First-principles data

Calculations on monoclinic VMoSi3Ge in Cm, #8 ((100) plane strained biaxially by +4.5%) with vdW-DF2 yield an atomic volume of 15.8 Å^3/atom.
Calculations on monoclinic Fe6Co3Si2Ge in C2/m, #12 with r²SCAN yield an atomic volume of 11.6 Å^3/atom.